DFT results

crystal & space group & case & functional & remark & substitution energy E_sub [eV] \\
\hline
1T-TaS2 & P-3m1 & Ge substituting for Ta, 1 in 9 & PET-OMat-S (machine-learned potential) & doubtful: it includes the strain energy of another functional's geometry & 2.50 \\
PSe2Sr4 & P21/m & Sb on the P site, 1/4 substitution & PET-MAD-S 1.6 (machine-learned potential) & - & -0.21 \\
NbIr4Al5 & P4/mmm & Ge substituting for Al (site 3 of 3), 1 in 20 & HSE06 hybrid DFT & - & 2.69 \\
AlCd2LiSe4 & I-4 & Zn on the Al site, 1/5 substitution & GGA-PBEsol & - & 1.98 \\